| crystal | space group | method | ρ × λ (worst axis) [×10⁻¹⁶ Ω m²] |
|---|---|---|---|
| Sc2FeRhGa4 | Amm2, #38 | r2SCAN meta-GGA | 37.0 |